An O atom (bonded to 1 In and 2 Ga at 1.84 to 2.19 Å) in amorphous InGaZnO4 (cooled at 3 K/ps) (defect-free, quenched sample 2) was studied in HSE06 on r2SCAN geometries (remark: such values missed their lab check; a learned potential made the glass), where its quadrupole coupling C_Q of ¹⁷O equals 5.54 MHz.